DFT results

* monoclinic hafnium(IV) oxide in #14, substitutional titanium on the hafnium site next to substitutional silicon on the hafnium site, charge +1, spin 1/2, about C1 symmetry, nucleus: Si with 5 O at 1.70 to 1.88 Å, part of the defect, 1.77 Å from the atom with the most spin: PBEsol on HSE06 geometries (remark: a lower, rearranged state exists) spin density integrated over the atom's Voronoi cell -0.005 electrons
* 4H-carborundum, substitutional technetium on the silicon site, 4H polytype, charge 0, spin 1/2, on the quasi-cubic site of Si, about C1 symmetry, nucleus: Si with 4 C at 1.87 to 1.89 Å, 3.12 Å from the atom with the most spin: DD-PBE0 on HSE06 geometries spin density integrated over the atom's Voronoi cell 0.015 electrons